LaZn2Ga2 in I4/mmm, compare: mixture
functional: DFT (PBEsol)
volume in PBEsol: 18.92 Å³ per atom
formation energy in PBEsol: -0.540 eV per atom

orthorhombic Mo₂Cl₃F₃ in Cmcm
functional: r2SCAN+rVV10
largest atomic moment: 1.24 μB
magnetisation: 0.00 T
lead of parallel spins over the best other order: -263 meV per magnetic atom